formula & case & theory & remark & result \\
\hline
(0001) face of 4H-SiC with each surface silicon capped by a single OH group & gain peak (mostly the bend of OH bonded to Si) in the infrared difference spectrum (after less before, reacting groups only, field normal to the surface, 20 cm-1 line width) of the step O-H* + Hf(NMe2)4 → O-Hf(NMe2)3* + HNMe2, cell area 1.0 nm² & r2SCAN+rVV10 & not checked against measurements; an idealized termination; the product may have lower forms & increase in infrared intensity per cell (equivalent single line of the same height) 51 km/mol \\
Ge(111), with one H on each top Ge atom & etch step (*Ge)SiH3 + HF(g) + H2O(g) → *GeH + H2O(g) + SiH3F(g) (HF breaking the last Si-Ge back bond, with H2O as the proton's relay), 1.25 nm² cell & RPBE//r2SCAN+rVV10 & not checked against measurements & total binding energy of the two coadsorbed reactants relative to the free molecules and surface (negative if bound) -0.21 eV; net energy change from isolated reactants to isolated products -0.92 eV; energy of reaction from infinitely separated reactants to surface-bound products prior to desorption -0.75 eV; desorption energy E$_{des}$ of both gas-phase products -0.16 eV \\
reaction Ir(MeCp)(cod)* → Ir(cyclo[C(CH2)CHCHCHCH])(cod)* + H* on Ir(211) precovered with 1.1 (MeCp) per nm² & 1.82 nm² cell, cod: 1,5-cyclooctadiene & harmonic transition-state theory on rev-vdW-DF2 & this method missed its lab check on clean surfaces' barriers; an adsorbate's ring lies on the surface, and has nearly left its metal; may be too fast, as any rise to the separated fragments isn't counted & decadic logarithm of the forward rate coefficient in s⁻¹ at 200 °C 10.9; decadic logarithm of the forward rate coefficient in s⁻¹ at 300 °C 11.2; decadic logarithm of the forward rate coefficient in s⁻¹ at 400 °C 11.4 \\
hydroxylated m-HfO$_{2}$($\bar{1}$11), OH_t = 2.3 nm⁻² and OH_br = 2.3 nm⁻² (t = terminal, br = bridging) & reaction O-H* + O-Ti(OiPr)3* → (O)2Ti(OiPr)2* + iPrOH (later ligand exchange; following O-H* + Ti(OiPr)4 → O-Ti(OiPr)3* + iPrOH; the grafted Ti is bonded to two O of the surface), 1.31 nm² surface cell & transition-state theory on HSE06-D3(BJ)//r2SCAN+rVV10 & r2SCAN+rVV10 missed its lab check on barriers; a higher saddle may lie on the way; a lower path may exist; the products lie above the transition state & log10(k/s⁻¹) at 100 °C -5.9; log10(k/s⁻¹) at 200 °C -2.0; log10(k/s⁻¹) at 300 °C 0.5; log10(k/s⁻¹) at 400 °C 2.3 \\
gaseous Se(NH2)(NHtBu) & name: amido(tert-butylamido)selenium & ωB97M-V//ωB97X-D3(BJ) & the ion is at best metastable & Se 4p weight in the excess-electron MO of the relaxed anion 45 %; N 2p weight in the excess-electron MO of the relaxed anion 44 %; Se 4s weight in the excess-electron MO of the relaxed anion 4 %; root-mean-square radius of the excess electron's orbital at the optimized anion geometry 2.1 Å \\
unfunctionalized AlN(10$\bar{1}$0) & ordered monolayer of the thiol C11H25NS (R-SH → RS* + H*, R = 11-aminoundecyl, H* on a surface anion), coverage 4.32 molecules nm⁻², 2 per surface cell & optB88-vdW on rev-vdW-DF2 geometries & not checked against measurements & ΔE$_{rxn}$ per molecule (vs uncoated surface + gas, negative if favourable) -4.37 eV \\
the reaction CH3N(CH2)CH2CH2N* → CH2N(CH2)CH2CH2N* + H* on Co/Si-terminated CoSi2(110) & - & harmonic transition-state theory on optB88-vdW//rev-vdW-DF2 & the same calculation in rev-vdW-DF2 missed its lab check on barriers & decadic logarithm of the forward rate coefficient in s⁻¹ at 200 °C 2.0; decadic logarithm of the forward rate coefficient in s⁻¹ at 300 °C 3.9; decadic logarithm of the forward rate coefficient in s⁻¹ at 400 °C 5.2; log10 k$_{b}$ (s⁻¹ per site, unit coverages) at 300 °C 6.5 \\
amorphous InZnO_x (In/Zn = 1/2) & O atom (neighbours Zn at 1.94 Å (which has 4 O), Zn at 2.06 Å (4 O), Zn at 2.07 Å (4 O), In at 2.19 Å (5 O); 1.76 Å from the defect) at an O vacancy holding one H (charge +1; as H on metal; the missing O was bonded to 2 In and 2 Zn; nearest metals Zn at 1.9 Å, In at 2.0 Å, Zn at 2.3 Å, In at 2.4 Å and Zn at 3.3 Å) & r2SCAN & such values missed their lab check; a learned potential made the glass; the sign means little, as η is near 1 & nuclear quadrupole coupling constant C_Q of ¹⁷O 2.35 MHz; asymmetry parameter η of the electric field gradient tensor 0.91 \\